Computed values

compound & symmetry & system & method & theoretical smallest direct gap [eV] & experimental value \\
\hline
tetragonal AgBa$_4$NaC$_2$O$_{10}$ & I$\bar{4}$2m & external pressure of 12 GPa & HSE06 hybrid DFT & 3.903 & - \\
2-MnP4 & P-1 & +2% biaxial strain in the (010) plane, other dimensions held & mBJ & 1.023 & unstrained MnP4 (monoclinic 8-layer (8L), C2/c): band gap 0.28 eV (single crystal, thermal gap, twice the resistivity activation energy, resistivity vs temperature) \\
orthorhombic silicon disulfide & - & - & optPBE-vdW & 3.032 & - \\
tetragonal GaBa$_2$O$_3$Cl & P4/nmm & - & DD-RSH-CAM & 5.216 & - \\
monoclinic calcium stannate & C2/m & - & AK13 & 3.752 & - \\
Al4P2AsSb & Amm2 & +1.5% biaxial strain in the (001) plane, other dimensions held & HSE06 hybrid DFT & 1.353 & - \\
monoclinic HfAg$_3$F$_7$ & Cm & - & LC-ωPBE & 9.662 & - \\
orthorhombic ZnLi$_2$Cl$_2$Br$_2$ & Cmmm & - & PBE0 & 5.319 & - \\
trigonal RhAgRb$_2$H$_6$ & P$\bar{3}$m1 & -4.5% (0001) biaxial strain & r2SCAN meta-GGA & 2.708 & - \\
Ca2MgO3 & P-3m1 & - & PBEsol+SOC & 4.272 & - \\
Na2ClBr & R-3m & - & HSE06 hybrid DFT & 5.470 & - \\
cubic PdNa$_2$H$_6$ & Fm$\bar{3}$m & +3% axial strain along [001] at fixed cross-section & DD-r2SCANH & 5.975 & - \\